Simulation summary

* wurtzite AlN (space group P63mc), Si on Al's site next to Zn on Al's site, charge 0, atom: Zn with 4 N at 2.00 to 2.08 Å, part of the defect: PBEsol ΔSCF on r2SCAN geometries (remark: such values missed their lab check, which had only other elements) Zn 2p BE shift referenced to the zinc-on-aluminum defect with charge -1 0.60 eV
* MgO, Ti_Mg-Hᵢ, charge 0, spin 1/2, about Cs symmetry, nucleus: O with 5 Mg at 2.11 to 2.14 Å and 1 Ti at 2.15 Å, 2.15 Å from the atom with the most spin, mean of 2 alike: DD-PBE0 on HSE06 geometries ¹⁷O isotropic hyperfine coupling constant 1.36 MHz, ¹⁷O anisotropic HFCC A_aniso (A∥ = A_iso + 2A_aniso) -1.51 MHz, ¹⁷O quadrupole coupling constant -0.61 MHz, ∫(ρ↑ − ρ↓) dV over the atom's Voronoi cell 0.010 electrons
* rutile TiO2 with 1 Bi for Ti and 1 Ta for Ti in 16 formula units, lowest arrangement found, stress-free, space group P1, the ideal rutile cell's axes a ≤ b: DFT (PBEsol) (remark: not checked against measurements; the rutile cell can't hold a distortion that may lower it) a 4.646 Å, unit-cell dimension b 4.647 Å, unit cell parameter c 2.995 Å, formula-unit volume 32.32 Å3, largest absolute difference between a cell angle and 90° 0.6 degrees
* 4H-SiC, point defect Nb_Si, 4H polytype, quasi-cubic Si site, q = -1, spin moment 2 μB, defect density 1e20 cm⁻³, without phonon-carrier scattering: HSE06 (partly with r2SCAN force constants) + T-matrix and Boltzmann transport (remark: the same calculation in r2SCAN missed its lab check on dopants that give free carriers; leaves out scattering by the defect's spin or reorientation; rough, as its electronic state depends on the k-points) average defect scattering rate of 2 THz phonons from mass contrast alone 0.46 ns⁻¹, average defect scattering rate of 3 THz phonons from mass contrast alone 3.1 ns⁻¹, average defect scattering rate of 4 THz phonons from mass contrast alone 16 ns⁻¹, average defect scattering rate of 6 THz phonons from mass contrast alone 300 ns⁻¹, average defect scattering rate of 8 THz phonons from mass contrast alone 94 ns⁻¹, average defect scattering rate of 12 THz phonons from mass contrast alone 60 ns⁻¹
* freestanding (101)-oriented tetragonal ZrO₂ (P42/nmc) thin film with a thickness of 6 cation layers, indexed on a 3.6 × 3.6 × 5.2 Å cell, with 2 H2O taken up on each face, doped with 1 La for Zr and 1 interstitial H per 45 Å² cell, dopants in the outermost cation layer: r2SCAN on r2SCAN+rVV10 geometries (remark: the same calculation in r2SCAN+rVV10 missed its lab check; includes a lasting rearrangement of the host) E_seg vs. slab center (negative favors segregation) -1.596 eV per La
* α-quartz SiO₂, Ge_Si-V_O, net magnetization 1 μB (q = -1), 0 μB (q = -2): DFT (r2SCAN) (remark: the same atoms are lower as another defect; such barriers missed their lab check, and real ones can be far lower) classical barrier for electron capture at charge state -1 (configuration-coordinate diagram) 0.27 eV, Marcus barrier height for electron trapping at the defect with charge -1 0.26 eV
* Ge(001)-(2×1) with all other surface sites capped by H, reaction F* + H* → HF(g) (recombinative desorption) at facing atoms of two dimer rows (Ge-F and Ge-H), in-plane supercell area 2.56 nm²: r2SCAN+rVV10 E_ZPE(TS) − E_ZPE(initial state) -0.11 eV
* Al3Sc (space group Pm-3m), Cd migration by the vacancy mechanism, on Al's site, paired with a vacancy of Al: optB86b-vdW on r2SCAN geometries (remark: the same calculation in r2SCAN missed its lab check) activation energy of diffusion at a fixed vacancy concentration 0.93 eV
* hexagonal La₂O₃, N_O-V_La, charge -3, spin 1/2, on the O site with 6 La at a mean 2.73 Å, about C1 symmetry, nucleus: O with 4 La at 2.35 to 2.46 Å, 4.32 Å from the atom with the most spin: hybrid DFT (HSE06) ¹⁷O isotropic hyperfine coupling constant -0.67 MHz, ¹⁷O anisotropic HFCC A_aniso (A∥ = A_iso + 2A_aniso) -0.50 MHz, ¹⁷O quadrupole coupling constant -0.54 MHz, EFG asymmetry parameter η 0.11, ∫(ρ↑ − ρ↓) dV over the atom's Voronoi cell 0.003 electrons, Np↑ − Np↓ in the atom's PAW sphere 0.002 electrons
* single Ga adatom on the Ni(100) surface: RPBE energy change for site exchange with a surface atom 0.322 eV
* anatase TiO₂ (space group I4₁/amd, No. 141), point defect Ni_Ti, net magnetization 0 μB (q = 0), 1 μB (q = -1): HISS (remark: the same atoms are lower as another defect; such values missed their lab check) E(q = 0, Req of q = -1) − E(q = 0, Req of q = 0) 1.03 eV, Huang–Rhys factor S for relaxation in charge state 0 from the geometry of charge state -1 16, effective phonon energy ħΩ in charge state 0, along the 0/-1 configuration coordinate 59 meV, E(q = -1, Req of q = 0) − E(q = -1, Req of q = -1) 1.10 eV, Huang–Rhys factor S for relaxation in charge state -1 from the geometry of charge state 0 17, effective phonon energy ħΩ in charge state -1, along the 0/-1 configuration coordinate 60 meV
* a-InGaZnO₄ (6.9 OH/nm²), band of the O-H stretch of hydrogen-bonded OH bonded to Ga and In (one mode per cell) at the reacting site before the step O-AlCl2* + H2O → O-AlCl(OH)* + HCl (earlier: AlCl3 monomer binds at O-H and loses Cl as HCl), 1.2 nm² per periodic cell: DFT (PBEsol) (remark: not checked against measurements; one small patch, and a learned potential made the glass; rough, from few k-points) total in-plane IR intensity per cell (both components added) 2300 km/mol